According to HSE06, Cu2GaMnSe4 (copper gallium manganese selenide) (space group I-42m) has a net magnetic moment μ of 0.50 μ_B/atom. At the r2SCAN+D3(BJ) level, SnCu2GeO6 (space group Pmm2) ((001) biaxial strain, ε∥ = -1.5%, ε⊥ = 0) shows a ⟨dNN⟩ of 1.874 Å, a minimum first-shell distance around Sn of 1.951 Å and a maximum first-shell Sn–neighbour separation r_max of 1.980 Å. According to r²SCAN, NbW2AgAl5 intermetallic (space group C2) has a theoretical energy band gap of 0.00 eV. At the HSE06 level, Ba2IrAl intermetallic (space group R3m) shows a density of states within about 0.2 eV of the Fermi energy of 0.824 states/eV per atom and an average Fermi velocity of 2.941 10⁵ m/s. At the SCAN level, TaCo3 intermetallic (space group R-3m) (remark: doubtful: it includes the strain energy of another functional's geometry) shows an enthalpy of formation of -0.12 eV atom⁻¹. According to SOGGA, LaNiAl (space group C2/m) (+3.38% shear strain between [010] and [100]) has a density of states within about 0.2 eV of the Fermi energy of 0.519 states/eV per atom. According to HSE06, Cu2ZnSiS2Se2 (space group Fmm2) (at 8 GPa) has a theoretical energy band gap of 2.37 eV. Measurements on InP (F-43m) find a band gap of 1.34 eV (298 K). At the HSE03 level, rock-salt InP (space group Fm-3m) shows a theoretical energy band gap of 0.00 eV. At the r²SCAN level, Mg3MoO6 (magnesium molybdenum oxide) (space group R3) shows a theoretical energy band gap of 2.80 eV. According to MACE-MPA-0 (machine-learned potential), Rh6CuNiGa8 intermetallic (space group I4/mmm) has a bulk modulus K of 165 GPa. According to vdW-DF-C09, SrY2H8 (space group P4/mmm) has a mean atomic volume of 14.4 A^3/atom. At the r²SCAN level, Ta6PdPt (space group Pm-3) shows a density of states within about 0.2 eV of the Fermi energy of 1.006 states/eV per atom. According to r²SCAN, Zn2MnBa2As2O2 (space group I4/mmm) (alternating spin-up and spin-down (110) planes) has a net magnetic moment μ of 0.00 μ_B/atom. According to PBEsol, a sheet of HfSSe (remark: doubtful) has an ionization energy of 6.47 eV. At the vdW-DF3-opt1 level, CTe2 (space group P4_2/mnm) (P = 2 GPa) shows a mean atomic volume of 29.1 A^3/atom. At the RPA@r2SCAN level, AlBN2 (space group P-6m2) shows an enthalpy of formation of -0.46 eV atom⁻¹. At the r2SCAN+D3(BJ) level, C20H14N2S6 (space group P2_1/c) (P = 4.5 GPa) shows a theoretical direct band gap of 0.563 eV. According to GW (G0W0 from r2SCAN), In3Ga4AlAs8 (indium gallium aluminum arsenide) (space group Pm) (+1% equibiaxial strain in (010)) has a theoretical energy band gap of 0.59 eV. At the HSE06+D3 level, C5H5N3S (space group P-1) shows a mean atomic volume of 10.9 A^3/atom. At the HSE12s level, Nb3B4 (niobium boride) (space group Immm) (+1% equibiaxial strain in (100)) shows a density of states within about 0.2 eV of the Fermi energy of 0.266 states/eV per atom, an E(ε) − E(0) of 4.248 meV per atom and an average in-plane stress (tensile positive) of 6.495 GPa. At the r2SCAN+rVV10 level, C6H3Cl3 (space group C2/c) shows an average electron effective mass of 3.33 mₑ. According to HSE06, Ni2AuZn intermetallic (space group P4/mmm) (remark: doubtful: the cell isn't fully relaxed) has an enthalpy of formation of -0.08 eV atom⁻¹. At the HSE06 level, Al5InAs4P2 (space group P3m1) shows an optical absorption threshold at 10 per micron of 3.530 eV, a reflectivity at 589 nm of 24.89 %, an optical constant n at 589 nm of 2.991, a k (589 nm) of 0.000, an optical constant n at 193 nm of 1.982 and a k (193 nm) of 2.894. At the MVS level, OsRhPtNi intermetallic (space group Pmmm) ((010) biaxial strain, ε∥ = +3.6%, ε⊥ = 0) shows a theoretical energy band gap of 0.00 eV.